Simulation summary

[HSE06-D3//r²SCAN+rVV10] HNEtMe adsorbed on bare monoclinic HfO2(-111), coverage 0.76 per nm², intact: ΔE_ads (negative means binding) = -1.69 eV
[vdW-DF2] NH adsorbed on bare TiN(100), coverage 0.86 per nm², intact (remark: the same calculation in r2SCAN+rVV10 missed its lab check; a bond of the surface opens): ΔE_ads (negative means binding) = -4.06 eV
[RPBE] atomic O adsorbed on θ-TaN(0001), with a full layer of NH in the places of the next N, coverage 1.12 per nm² (remark: not checked against measurements; an idealized termination; a bond of the surface opens): ΔE_ads (negative means binding) = -5.21 eV, adsorption energy referenced to half a gas-phase O2 molecule = -2.31 eV
[rev-vdW-DF2//r²SCAN+rVV10] β-Si3N4(0001) surface bearing 6.0 OH and 6.0 NH per nm², with adsorbed CO2, coverage 0.67 per nm², intact (remark: not checked against measurements; the surface is metastable, as it has a lower form): ΔE_ads (negative means binding) = -0.23 eV
[r²SCAN+rVV10] dicobalt hexacarbonyl tert-butylacetylene adsorbed on bare C54-TiSi2(001), coverage 0.64 per nm², intact (remark: not checked against measurements; partly dissociated, with a bond stretched by over 18%; the thin slab distorts; the surface is metastable, as it has a lower form): ΔE_ads (negative means binding) = -4.92 eV
[rev-vdW-DF2//r²SCAN+rVV10] MeOH adsorbed on Si(100)-(2×1), with one OH and one H on each dimer, and every OH on the same side of the row, coverage 0.85 per nm², intact (remark: not checked against measurements): ΔE_ads (negative means binding) = -0.74 eV
[rev-vdW-DF2//r²SCAN+rVV10] SO2Cl2 adsorbed on hydroxylated α-Al2O3(0001), with 15.3 bridging OH per nm², coverage 0.73 per nm², intact (remark: not checked against measurements): ΔE_ads (negative means binding) = -0.42 eV
[rev-vdW-DF2//r²SCAN+rVV10] MeSH adsorbed on diamond(100)-(2×1), with one H on each dimer atom, coverage 0.99 per nm², intact (remark: not checked against measurements): ΔE_ads (negative means binding) = -0.21 eV
[RPBE-D3//r²SCAN+rVV10] atomic O adsorbed on the clean GaAs(110) surface, coverage 0.74 per nm² (remark: the same calculation in r2SCAN+rVV10 missed its lab check; a bond of the surface opens): ΔE_ads (negative means binding) = -4.19 eV, adsorption energy referenced to half a gas-phase O2 molecule = -1.29 eV
[rev-vdW-DF2] N(CH3)3 on Ru(0001) (remark: this method missed its lab check): binding energy to the surface (negative if bound) = -1.30 eV, E_f [CH4(g)/NH3(g)/H2(g) reference] = 1.32 eV
[RPBE//rev-vdW-DF2] SiF3CH3 adsorbate on the Si termination of hexagonal MoSi2(10-11) (remark: the same calculation in rev-vdW-DF2 missed its lab check): binding energy to the surface (negative if bound) = 0.09 eV, E_f (vs. CH4(g), SiH4(g), HF(g), H2(g)) = -3.28 eV
[r²SCAN+rVV10] Hf(NEtMe)4 adsorbed on Si0.5Ge0.5(100)-(2×1), with one Cl on each dimer atom, coverage 0.41 per nm², intact (remark: not checked against measurements; the gap nearly closes, so it's sensitive to the cell and method; one random arrangement of the alloy): ΔE_ads (negative means binding) = -0.67 eV